Simulation summary

When an O atom (bonded to 3 In; 2.85 Å from the defect) at interstitial H (charge -1; as a hydroxyl; nearest metals In at 2.5 Å, In at 2.6 Å, In at 2.7 Å, In at 2.8 Å and In at 2.9 Å) in amorphous In2O3 is calculated with HSE06 on r²SCAN geometries (remark: such values missed their lab check; a learned potential made the glass; it may ionize in a larger cell; metals trap two of the electrons, and in HSE06 such forms are almost never as stable as charge +1; includes a lasting rearrangement of the glass; the sign means little, as η is near 1), the C_Q(¹⁷O) is 4.96 MHz.
When an O atom (bonded to 3 In and 1 Zn; 3.37 Å from the defect) at an O vacancy (charge 0; the missing O was bonded to 2 In and 2 Zn; nearest metals In at 1.6 Å, Zn at 1.9 Å, In at 2.2 Å, Zn at 2.7 Å and In at 3.8 Å) in amorphous In-Zn-O with In:Zn = 5:1 is calculated with r2SCAN (remark: such values missed their lab check; a learned potential made the glass; it may ionize in a larger cell; the sign means little, as η is near 1), the C_Q(¹⁷O) is 2.79 MHz and the quadrupolar asymmetry is 0.95.
We ran LAK on r²SCAN geometries on an O atom (neighbours Ga at 1.83 Å (which has 4 O), Ga at 1.88 Å (5 O), Ga at 1.91 Å (4 O); 3.2 Å from the defect) at an O vacancy (charge 0; the missing O was bonded to 2 Ga and 1 Zn; nearest metals Ga at 1.5 Å, Ga at 1.6 Å, Zn at 3.3 Å, Ga at 3.3 Å and Ga at 3.5 Å) in amorphous Ga-Zn-O with Ga:Zn = 2:1 (remark: such values missed their lab check; a learned potential made the glass) and found that its C_Q(¹⁷O) is 4.32 MHz and its quadrupolar asymmetry is 0.39.
When an O atom (bonded to 1 In and 3 Zn; to 1 In and 4 Zn without the defect; 3.26 Å from the defect) at interstitial H (charge -1; as a hydroxyl; nearest metals Zn at 2.3 Å, Zn at 2.3 Å, Zn at 2.6 Å, In at 2.6 Å and In at 2.6 Å) in amorphous In-Zn-O with In:Zn = 1:5 is calculated with HSE06 on r²SCAN geometries (remark: such values missed their lab check; a learned potential made the glass; metals trap two of the electrons, and in HSE06 such forms are almost never as stable as charge +1), the C_Q(¹⁷O) is -2.66 MHz.
We ran r2SCAN on an O atom (bonded to 3 In; to 4 In without the defect; 2.44 Å from the defect) at an O vacancy with one H 2.8 Å away (charge -1; as H on metal; the missing O was bonded to 3 In and 1 Ga; the metals nearest to the vacant site are Ga at 1.4 Å, In at 2.0 Å, In at 2.5 Å, In at 3.6 Å and Ga at 3.9 Å) in amorphous In-Ga-Zn oxide (In:Ga:Zn = 3:1:1) (remark: such values missed their lab check; a learned potential made the glass; metals trap two of the electrons, and in HSE06 such forms are almost never as stable as charge +1) and found that its C_Q(¹⁷O) is 1.97 MHz and its quadrupolar asymmetry is 0.38.
When an O atom (bonded to 2 In and 1 Ga; 2.44 Å from the defect) (the lower in coupling of 2 such) at interstitial H (charge -1; as H on metal; nearest metals In at 2.0 Å, In at 2.1 Å, In at 2.1 Å, In at 2.4 Å and In at 4.0 Å) in amorphous In-Ga-O with In:Ga = 3:1 is calculated with r2SCAN (remark: such values missed their lab check; a learned potential made the glass; usually not the lowest form at this charge), the C_Q(¹⁷O) is 4.81 MHz and the quadrupolar asymmetry is 0.35.
When an O atom (bonded to 3 Ga; 2.50 Å from the defect) at an O vacancy with one H 2.1 Å away (charge -1; as H on metal; the missing O was bonded to 3 Ga; the metals nearest to the vacant site are Ga at 1.5 Å, Ga at 1.6 Å, Ga at 2.1 Å, Ga at 3.2 Å and Zn at 3.3 Å) in amorphous Ga-Zn-O with Ga:Zn = 5:1 is calculated with r2SCAN (remark: such values missed their lab check; a learned potential made the glass; metals trap two of the electrons), the C_Q(¹⁷O) is 5.25 MHz and the quadrupolar asymmetry is 0.41.
When an O atom (bonded to 1 In and 2 Ga; 2.53 Å from the defect) at an O vacancy (charge +2; the missing O was bonded to 2 Ga and 1 Zn; nearest metals Ga at 2.0 Å, Ga at 2.3 Å, Ga at 2.6 Å, Zn at 2.7 Å and In at 3.4 Å) in amorphous In-Ga-Zn-O (In:Ga:Zn = 1:4:1) is calculated with r2SCAN (remark: such values missed their lab check; a learned potential made the glass; includes a lasting rearrangement of the glass), the C_Q(¹⁷O) is 4.82 MHz and the quadrupolar asymmetry is 0.62.
When an O atom (of a hydroxyl; neighbours Ga at 1.92 Å (which has 5 O), Ga at 1.96 Å (3 O); H at 0.976 Å; 0.98 Å from the defect) at interstitial H (charge -1; as a hydroxyl; nearest metals Ga at 2.4 Å, Ga at 2.5 Å, Ga at 2.7 Å, Ga at 2.9 Å and Ga at 3.2 Å) in amorphous Ga2O3 is calculated with HSE06 on r²SCAN geometries (remark: such values missed their lab check; a learned potential made the glass; metals trap two of the electrons; includes a lasting rearrangement of the glass; the sign means little, as η is near 1), the C_Q(¹⁷O) is 6.40 MHz and the quadrupolar asymmetry is 0.83.
We ran r2SCAN on an O atom (bonded to 4 Zn; 3.50 Å from the defect) at interstitial H (charge +1; as a hydroxyl; nearest metals Zn at 2.4 Å, Zn at 2.5 Å, Zn at 2.7 Å, In at 2.8 Å and Zn at 3.0 Å) in amorphous In-Zn-O with In:Zn = 1:3 (remark: such values missed their lab check; a learned potential made the glass) and found that its C_Q(¹⁷O) is 2.91 MHz and its quadrupolar asymmetry is 0.62.
We ran HSE06 on r²SCAN geometries on an O atom (bonded to 2 Ga and 1 Zn; 3.93 Å from the defect) at interstitial H (charge +1; as a hydroxyl; nearest metals Ga at 2.4 Å, Zn at 2.5 Å, Ga at 2.6 Å, Zn at 3.1 Å and Zn at 3.1 Å) in amorphous Ga-Zn oxide (Ga:Zn = 1:1) (remark: such values missed their lab check; a learned potential made the glass; includes a lasting rearrangement of the glass) and found that its C_Q(¹⁷O) is 5.47 MHz.
We ran r2SCAN on an O atom (bonded to 3 In and 1 Zn; 3.14 Å from the defect) at interstitial H (charge -1; as a hydroxyl; nearest metals Ga at 2.4 Å, Ga at 2.5 Å, In at 2.6 Å, In at 2.9 Å and Ga at 3.3 Å) in amorphous In-Ga-Zn-O (In:Ga:Zn = 3:2:1) (remark: such values missed their lab check; a learned potential made the glass; metals trap two of the electrons, and in HSE06 such forms are almost never as stable as charge +1) and found that its C_Q(¹⁷O) is -2.19 MHz and its quadrupolar asymmetry is 0.56.
When an O atom (bonded to 2 In and 1 Ga; 3.36 Å from the defect) at an O vacancy (charge +2; the missing O was bonded to 3 In; nearest metals In at 2.3 Å, In at 2.6 Å, Ga at 2.9 Å, In at 3.3 Å and Ga at 3.4 Å) in amorphous In-Ga-O with In:Ga = 2:1 is calculated with LAK on r²SCAN geometries (remark: such values missed their lab check; a learned potential made the glass), the C_Q(¹⁷O) is 5.57 MHz.
We ran HSE06 on r²SCAN geometries on an O atom (bonded to 4 In; 3.36 Å from the defect) at an O vacancy (charge +2; the missing O was bonded to 3 In; nearest metals In at 2.3 Å, In at 2.7 Å, In at 2.8 Å, Zn at 2.9 Å and Zn at 3.0 Å) in amorphous In-Zn-O with In:Zn = 2:1 (remark: such values missed their lab check; a learned potential made the glass; includes a lasting rearrangement of the glass) and found that its C_Q(¹⁷O) is 3.09 MHz.
We ran r2SCAN on an O atom (bonded to 1 In and 2 Ga at 1.79 to 2.16 Å) in amorphous In-Ga oxide (In:Ga = 1:1) (defect-free, quenched sample 8) (remark: such values missed their lab check; a learned potential made the glass) and found that its C_Q(¹⁷O) is 5.82 MHz and its quadrupolar asymmetry is 0.37.
We ran LAK on r²SCAN geometries on an O atom (bonded to 2 Ga and 1 Zn; 3.43 Å from the defect) at an O vacancy with one H 2.7 Å away (charge -1; as H on metal; the missing O was bonded to 1 In and 2 Zn; the metals nearest to the vacant site are Zn at 1.2 Å, Zn at 1.8 Å, In at 2.3 Å, Ga at 2.9 Å and Ga at 2.9 Å) in amorphous InGaZnO4 (remark: such values missed their lab check; a learned potential made the glass; metals trap two of the electrons, and in HSE06 such forms are almost never as stable as charge +1) and found that its C_Q(¹⁷O) is 5.31 MHz.